r²SCAN run on FePt9Sn2 (P4/mmm) finished: N(EF) with SOC = 0.41 per eV per atom
r²SCAN run on Sr2MgPt2 (Immm) finished: N(EF) with SOC = 0.45 per eV per atom
r²SCAN run on HfZrAl2 (P4/mmm) finished: N(EF) with SOC = 0.67 per eV per atom, spin-orbit-corrected cohesive energy E_coh = 5.13 eV atom⁻¹
r²SCAN run on CeRuSn (C2/m) finished: N(EF) with SOC = 0.66 per eV per atom
r²SCAN run on Y7IrS5 (Cmc21) finished: N(EF) with SOC = 0.38 per eV per atom, spin-orbit-corrected cohesive energy E_coh = 5.73 eV atom⁻¹
r²SCAN run on AgAu2Zn2 (P4/mbm) finished: N(EF) with SOC = 0.25 per eV per atom
r²SCAN run on Ca2PtGa12 (P4/mmm) finished: N(EF) with SOC = 0.25 per eV per atom
r²SCAN run on Ba4CaSb3O12 (Im-3m) finished: N(EF) with SOC = 0.10 per eV per atom